Calculated properties

Q: What does HSE12 give for MnIn (P6/mmm) (uniaxial strain ε = +2% along [11-20])?
A: The net magnetic moment μ is 2.09 μB per atom.

Q: What does WC give for CuMnAs (P4/nmm) (biaxial ε_∥ = -3%, (001) plane) (remark: not the ground state)?
A: The net magnetic moment μ is 0.78 μB per atom.

Q: What does DFT-HSE06 give for Pd2InAl (P4/mmm) (remark: without LO-TO splitting)?
A: The top zone-centre optical mode is 279 cm^-1.

Task: estimate the PET-OMat-S (machine-learned potential) result for Pb4CdS5 (I4/m).
Answer: V/N 25.9 Å³ per atom

Task: estimate the AK13 result for Mg2AlIn3Se8 (R-3m).
Answer: electron effective mass m* 0.48 mₑ

Q: What does HISS give for AlPt3 (Pm-3m)?
A: The calculated E_g is 0.00 eV.

Q: What does DFT-PBEsol give for RbMg4Sb3 (P4/mmm) (at 2 GPa)?
A: The lowest zone-centre optic mode frequency (negative when imaginary) is 58.58 cm^-1.

Task: estimate the DFT-PBEsol result for InGa2Al3Sb6 (P3m1).
Answer: formation energy -0.09 eV per atom

Q: What does DFT-r2SCAN give for delafossite AgAlO2 (R-3m) (+4.5% [0001]/[11-20] shear strain)?
A: The E_strained − E_unstrained is 1.217 meV/atom and the shear component of the stress tensor is 0.794 GPa.

Q: What does DFT-HSE06 give for Hf5Zn (P4/mmm)?
A: The calculated E_g is 0.00 eV.

Q: What does DFT-HSE06 give for HgZn7S4Se4 (P3m1)?
A: The calculated E_g is 1.26 eV.

Task: estimate the DFT-PBEsol result for TiN (P-6m2).
Answer: electronic DOS in a window of about ±0.2 eV centered on the Fermi energy 0.692 states/eV per atom, average v_F 2.734 10⁵ m/s, spin polarization near E_F 27.03 %, maximum local spin moment 0.332 μB and ΔE relative to the B1 phase 351.5 meV/atom

Task: estimate the r2SCAN+D4 result for MgPO3 (R-3).
Answer: lowest zone-centre optic mode frequency (negative when imaginary) -316.3 cm^-1, ε_∞ (isotropic average) 4.750, long-wavelength refractive index n_∞ averaged over polarisation directions 2.179 and optical birefringence (extraordinary minus ordinary) -0.081

Task: estimate the DFT (LDA) result for L21 Co2FeAl.
Answer: V/N 10.8 Å³ per atom

Task: estimate the DFT (LDA) result for In2ZrCl6 (P-3m1).
Answer: hole effective mass (harmonic mean over directions) 0.716 mₑ

Q: What does DFT-HSE06 give for NaGaAs (C2/m)?
A: The lowest zone-centre optic mode frequency (negative when imaginary) is 83.42 cm^-1.

Task: estimate the DFT-PBEsol result for Ba2InPO6 (Fm-3m) (biaxial ε_∥ = +0.75%, (001) plane) (remark: without LO-TO splitting).
Answer: top zone-centre optical mode 729 cm^-1

Task: estimate the r2SCAN50 result for Ga4P3As (P-43m).
Answer: calculated minimum direct band gap 3.947 eV

Q: What does r2SCAN+rVV10 give for Ti5VC6 (P-3m1)?
A: The V/N is 9.9 Å³ per atom.

Task: estimate the DFT-r2SCAN result for CdHg3Te4 (I-42m) (remark: without LO-TO splitting).
Answer: top zone-centre optical mode 146 cm^-1

Task: estimate the B1WC result for AgH4MoNSe4 (I-4).
Answer: calculated minimum direct band gap 2.095 eV

Q: What does PET-OMat-S (machine-learned potential) give for TiCu5Sb (P4/mmm)?
A: The Voigt–Reuss–Hill shear modulus is 22.23 GPa, the Young's modulus (Voigt–Reuss–Hill average) is 62.20 GPa, the elastic stiffness constant C11 is 111.7 GPa, the elastic stiffness constant C12 is 94.39 GPa, the elastic stiffness constant C13 is 92.35 GPa and the elastic stiffness constant C33 is 152.1 GPa.

Q: What does SG4 give for BeAgAuGeS4 (I-4)?
A: The formation energy is -0.28 eV per atom.

Task: estimate the DFT-r2SCAN result for In3Ga2As5 (R3m) (biaxial ε_∥ = +1.5%, (0001) plane).
Answer: lowest zone-centre optic mode frequency (negative when imaginary) 35.10 cm^-1